Simulation summary

## the reaction RuF5* → RuF4* + F* on Al-terminated RuAl(100) precovered with 22.3 Ru per nm², 1.07 nm² cell
harmonic transition-state theory on rev-vdW-DF2 results
remark: this method missed its lab check on clean surfaces' barriers; the layer rearranges into a lower form than its reference; an adsorbed state may be short-lived; it may split as it lands; the layer has a lower arrangement that the search missed; counts from the reactant's rearranged layer; the layer is metastable; may be too fast, as any rise to the separated fragments isn't counted; further bonds break past the saddle
log10 of the forward rate constant in s⁻¹ (200 °C): 3.9
log10 of the forward rate constant in s⁻¹ (300 °C): 5.5
log10 of the forward rate constant in s⁻¹ (400 °C): 6.6

## CH3NCHCCH2(ads) → CH2CCHNCH2(ads) + H(ads) on Al/Cu-terminated θ-CuAl2(101)
harmonic transition-state theory on RPBE//rev-vdW-DF2 results
log10 of the forward rate constant in s⁻¹ (200 °C): -1.2
log10 of the forward rate constant in s⁻¹ (300 °C): 1.2
log10 of the forward rate constant in s⁻¹ (400 °C): 2.9
log10 of the backward rate constant in s⁻¹ (300 °C, per site at unit coverages): 8.4

## reaction Rh(cyclo[CH2CH2CHCHCH2CHCHCH])(Cp)* → Rh(Cp)* + cyclo[CH2CH2CHCHCH2CHCHCH]* on Rh(100)
harmonic transition-state theory on optB88-vdW//rev-vdW-DF2 results
remark: the same calculation in rev-vdW-DF2 missed its lab check on barriers; an adsorbate's ring lies on the surface, and has nearly left its metal; close to its periodic image, so may depend on the cell's size; DFT didn't follow the whole path; an earlier saddle may be higher
log10 of the forward rate constant in s⁻¹ (200 °C): 7.9
log10 of the forward rate constant in s⁻¹ (300 °C): 8.7
log10 of the forward rate constant in s⁻¹ (400 °C): 9.2

## the reaction CH3C(CH3)NCCHN* → CH3C(CH2)NCCHN* + H* on Co/Si-terminated CoSi2(110)
harmonic transition-state theory on rev-vdW-DF2 results
remark: this method missed its lab check on barriers
log10 of the forward rate constant in s⁻¹ (200 °C): 2.3
log10 of the forward rate constant in s⁻¹ (300 °C): 4.0
log10 of the forward rate constant in s⁻¹ (400 °C): 5.2
log10 of the backward rate constant in s⁻¹ (300 °C, per site at unit coverages): 6.9

## splitting of adsorbed O2 into 2 adsorbed oxygen atoms on the iridium (211) surface carrying 1.8 CH2CHCH2 species per square nanometer, 1.09 nm² cell
harmonic transition-state theory on RPBE//rev-vdW-DF2 results
remark: no saddle was found on the path
log10 of the forward rate constant in s⁻¹ (200 °C): 12.9
log10 of the forward rate constant in s⁻¹ (300 °C): 13.0
log10 of the forward rate constant in s⁻¹ (400 °C): 13.1
log10 of the backward rate constant in s⁻¹ (300 °C, per site at unit coverages): -7.7

## the reaction Co(tmeda)* → Co(CH3N(CH2)CH2CH2N(CH3)CH3)* + H* on Al/Co-terminated CoAl(110) precovered with 5.5 AlCl per nm², 0.91 nm² cell, tmeda: tetramethylethylenediamine
harmonic transition-state theory on optB88-vdW//rev-vdW-DF2 results
remark: the same calculation in rev-vdW-DF2 missed its lab check on clean surfaces' barriers; an adsorbed state may be short-lived
log10 of the forward rate constant in s⁻¹ (200 °C): 2.0
log10 of the forward rate constant in s⁻¹ (300 °C): 3.8
log10 of the forward rate constant in s⁻¹ (400 °C): 5.0
log10 of the backward rate constant in s⁻¹ (300 °C, per site at unit coverages): 6.6

## the reaction Al(CH3CH(CH2)CH3)Cl2* → AlCl2* + CH3CH(CH2)CH3* on Al-terminated NiAl(100)
harmonic transition-state theory on r2SCAN+rVV10//rev-vdW-DF2 results
remark: the same calculation in rev-vdW-DF2 missed its lab check on barriers; the barrier may be far too high, as the top wasn't joined to the reactant; no saddle, as the path falls straight to the products
log10 of the forward rate constant in s⁻¹ (200 °C): 6.1
log10 of the forward rate constant in s⁻¹ (300 °C): 7.2
log10 of the forward rate constant in s⁻¹ (400 °C): 8.0
log10 of the backward rate constant in s⁻¹ (300 °C, per site at unit coverages): 7.4
log10 of the reaction probability per collision from the gas (300 °C): 0.0

## the reaction SiI3CH3* → CH3* + SiI3* on Si/Ti-terminated C54-TiSi2(131) (axes a < b < c)
harmonic transition-state theory on optB88-vdW//rev-vdW-DF2 results
remark: the same calculation in rev-vdW-DF2 missed its lab check on barriers; an adsorbate has partly split; it probably has a faster way to split; only an estimate, as no saddle converged
log10 of the forward rate constant in s⁻¹ (200 °C): 5.7
log10 of the forward rate constant in s⁻¹ (300 °C): 6.9
log10 of the forward rate constant in s⁻¹ (400 °C): 7.7

## step MoF6* + Si* -> MoF5* + SiF* over Mo/Si-terminated tetragonal-phase MoSi2(110)
harmonic transition-state theory on rev-vdW-DF2 results
remark: this method missed its lab check on barriers; a lower path, on which other bonds change too, may exist; the barrier may be too low, as DFT didn't follow the whole path
log10 of the forward rate constant in s⁻¹ (200 °C, per site at unit coverages): 5.3
log10 of the forward rate constant in s⁻¹ (300 °C, per site at unit coverages): 6.7
log10 of the forward rate constant in s⁻¹ (400 °C, per site at unit coverages): 7.7
log10 of the backward rate constant in s⁻¹ (300 °C, per site at unit coverages): -9.5

## reaction Ru(dmpd)2* + H* → Ru(dmpd)* + Hdmpd* on Ru(10-11), Hdmpd: 2,4-dimethyl-1,3-pentadiene, dmpd: 2,4-dimethylpentadienyl
harmonic transition-state theory on r2SCAN+rVV10//rev-vdW-DF2 results
remark: the same calculation in rev-vdW-DF2 missed its lab check on barriers; the path may rise further; a lower path, on which other bonds change too, may exist; only an estimate, as no saddle converged
log10 of the forward rate constant in s⁻¹ (200 °C, per site at unit coverages): 9.7
log10 of the forward rate constant in s⁻¹ (300 °C, per site at unit coverages): 10.2
log10 of the forward rate constant in s⁻¹ (400 °C, per site at unit coverages): 10.6
log10 of the backward rate constant in s⁻¹ (300 °C, per site at unit coverages): -19.9

## bond scission of adsorbed CCHCH2CHCCHCHC that gives CCHCHCHCCHCHC* and H* on platinum (111)
harmonic transition-state theory on r2SCAN+rVV10//rev-vdW-DF2 results
remark: the same calculation in rev-vdW-DF2 missed its lab check on barriers
log10 of the forward rate constant in s⁻¹ (200 °C): 2.9
log10 of the forward rate constant in s⁻¹ (300 °C): 4.7
log10 of the forward rate constant in s⁻¹ (400 °C): 6.0
log10 of the backward rate constant in s⁻¹ (300 °C, per site at unit coverages): 3.7

## AlI2_ads + CuCl_ads → AlClI2_ads + Cu_ads on mixed Al/Cu-terminated η2-CuAl(001) (b < c < a)
harmonic transition-state theory on optB88-vdW//rev-vdW-DF2 results
remark: the same calculation in rev-vdW-DF2 missed its lab check on barriers
log10 of the forward rate constant in s⁻¹ (200 °C, per site at unit coverages): 8.5
log10 of the forward rate constant in s⁻¹ (300 °C, per site at unit coverages): 9.2
log10 of the forward rate constant in s⁻¹ (400 °C, per site at unit coverages): 9.7
log10 of the backward rate constant in s⁻¹ (300 °C, per site at unit coverages): 9.9